Calculations on Hf₃Ir₄Al [P4/mmm] with r2SCAN meta-GGA yield a r2SCAN full-QHA average linear CTE at room temperature of 7.8 10⁻⁶/K and a proportion of the positive part of the thermal expansion coefficient α at room temperature cancelled by phonons with Grüneisen parameter γ < 0, from the r2SCAN functional of 0.00 %.